{"formula": "CCCC adsorbed on Ru(10-11)", "xc": "rev-vdW-DF2", "shortest bond from adsorbate C to surface Ru [Å]": 1.92, "longest C-C bond length within the adsorbate [Å]": 1.39}